Simulation summary

Within r2SCAN shifted to the HSE06 gap, C6 Cd1 Cs2 Fe1 N6 (space group Fm-3m) is found to have a long-wavelength refractive index of 1.71, a high-frequency dielectric constant of 2.93, a refractive index at a wavelength of 589 nm of 1.74, an Abbe no. of 39, a direct absorption edge (α = 1 μm⁻¹) of 5.96 eV and a calculated onset energy in excess of the band gap E_g of 0.25 eV.
S3 Sr1 Te1 (space group P21/m) was studied in r2SCAN+rVV10 shifted to the HSE06 gap, where its long-wavelength refractive index equals 3.27, its high-frequency dielectric constant equals 10.7, its refractive index at a wavelength of 589 nm equals 4.18, its zero-frequency electronic birefringence Δn(0) equals 0.636, its birefringence at a wavelength of 589 nm equals 1.565 and its direct absorption edge (α = 1 μm⁻¹) equals 1.19 eV.
Within r2SCAN+rVV10 shifted to the HSE06 gap, Br6 Cd1 Cs2 Sn1 (space group Fm-3m) is found to have a long-wavelength refractive index of 2.09, a high-frequency dielectric constant of 4.36, a refractive index at a wavelength of 589 nm of 2.31, a direct absorption edge (α = 1 μm⁻¹) of 2.71 eV, a calculated onset energy in excess of the band gap E_g of 0.88 eV and a direct absorption edge (α = 10 μm⁻¹) of 2.71 eV.
Within r2SCAN shifted to the HSE06 gap, As2 Cs3 O8 Sr1 (space group C2/m) is found to have a long-wavelength refractive index of 1.82, a high-frequency dielectric constant of 3.31, a refractive index at a wavelength of 589 nm of 2.47, a zero-frequency electronic birefringence Δn(0) of 0.384, a birefringence at a wavelength of 589 nm of 1.798 and a direct absorption edge (α = 1 μm⁻¹) of 2.20 eV.